DFT results

Formula	Symmetry	Case	Method	Distance from the C atom to its nearest neighbour, B (charge 0) [Å]	Displacement of the C atom from the lattice site (charge 0) [Å]	Distance from the C atom to its nearest neighbour, B (charge -1) [Å]	Displacement of the C atom from the lattice site (charge -1) [Å]
monoclinic Al7BN8	Cm	carbon substitutional on nitrogen, ordered alloy, 2a site coordinated by 1 B and 3 Al at an average distance of 1.83 Å	DFT-HSE06	1.63	0.08	1.53	0.06